Within DFT-PBEsol, the step along [011] on the Al-terminated (100) surface of cubic intermetallic RuAl in Pm-3m, No. 221 (unreconstructed, one layer high, from the vicinal (3 -1 1) surface with terraces 6.3 Å wide, third lowest-energy edge termination in PBEsol at midway chemical potentials, whose least coordinated atom is Al with 7 neighbours, with 1 fewer Al atom per period than the crystal and its terraces would have, for the Ru atom with 8 neighbours within 3.09 Å) is found to have an atomic shift from the bulk-truncated position perpendicular to the vicinal plane (positive toward the vacuum) of -0.11 Å, a mean signed deviation of bond lengths from their bulk values of -2.1 % and an occupied d-band center relative to the Fermi level of -1.68 eV.